DFT results

Q: What does LDA give for dhcp Cu?
A: The density of states within about 0.2 eV of the Fermi energy is 0.297 states/eV per atom and the ⟨vF⟩ is 10.06 10⁵ m/s.